Task: estimate the HSE06 on r2SCAN geometries result for a Zn atom (bonded to 4 O; 2.37 Å from the defect) at interstitial H (charge +1; as a hydroxyl; nearest metals Zn at 2.4 Å, Zn at 2.4 Å, Zn at 2.6 Å, Zn at 2.6 Å and In at 2.7 Å) in amorphous ternary oxide containing indium and zinc in a mole ratio of 1 to 5 (remark: such values missed their lab check; a learned potential made the glass).
Answer: ⁶⁷Zn quadrupolar coupling constant C_Q 24.6 MHz

Q: What does LAK on r2SCAN geometries give for a Zn atom (bonded to 3 O; to 4 O without the defect; 1.36 Å from the defect) at an O vacancy with one H 4.2 Å away (charge -1; as H on metal; the missing O was bonded to 1 Ga and 3 Zn; the metals nearest to the vacant site are Zn at 1.4 Å, Zn at 1.4 Å, Zn at 1.6 Å, Zn at 3.4 Å and Zn at 3.4 Å) in amorphous In-Ga-Zn-O (In:Ga:Zn = 1:3:6) (remark: such values missed their lab check; a learned potential made the glass; metals trap two of the electrons, and in HSE06 such forms are almost never as stable as charge +1)?
A: The ⁶⁷Zn quadrupolar coupling constant C_Q is 13.3 MHz.

Q: What does HSE06 on r2SCAN geometries give for a Zn atom (bonded to 4 O; 3.86 Å from the defect) at interstitial H (charge +1; as a hydroxyl; nearest metals Zn at 2.4 Å, Ga at 2.4 Å, Zn at 2.5 Å, Zn at 2.7 Å and Ga at 2.9 Å) in amorphous Ga-Zn oxide (Ga:Zn = 1:2) (remark: such values missed their lab check; a learned potential made the glass; the sign means little, as η is near 1)?
A: The ⁶⁷Zn quadrupolar coupling constant C_Q is 18.3 MHz.

Q: What does HSE06 on r2SCAN geometries give for a Zn atom (bonded to 5 O; to 4 O without the defect; 3.44 Å from the defect) at interstitial H (charge -1; as a hydroxyl; nearest metals Zn at 2.4 Å, In at 2.5 Å, Zn at 2.6 Å, In at 2.7 Å and Zn at 2.7 Å) in amorphous ternary oxide containing indium and zinc in a mole ratio of 1 to 2 (remark: such values missed their lab check; a learned potential made the glass; it may ionize in a larger cell; metals trap two of the electrons, and in HSE06 such forms are almost never as stable as charge +1)?
A: The ⁶⁷Zn quadrupolar coupling constant C_Q is 14.3 MHz.

Q: What does r2SCAN with semicore states give for a Zn atom (bonded to 4 O at 1.90 to 2.07 Å) in amorphous ternary oxide containing gallium and zinc in a mole ratio of 1 to 5 (defect-free, quenched sample 7) (remark: such values missed their lab check; a learned potential made the glass)?
A: The ⁶⁷Zn quadrupolar coupling constant C_Q is 23.5 MHz.

Q: What does LAK on r2SCAN geometries give for a Zn atom (neighbours O at 1.88, 1.90 and 1.93 Å; nearest metal Zn at 2.95 Å; 2.45 Å from the defect) at an O vacancy (charge +2; the missing O was bonded to 4 Zn; nearest metals Zn at 1.9 Å, Zn at 2.1 Å, Zn at 2.4 Å, Zn at 2.9 Å and Zn at 2.9 Å) in amorphous ternary oxide containing indium and zinc in a mole ratio of 1 to 3 (remark: such values missed their lab check; a learned potential made the glass)?
A: The ⁶⁷Zn quadrupolar coupling constant C_Q is 53.0 MHz and the electric field gradient asymmetry parameter is 0.32.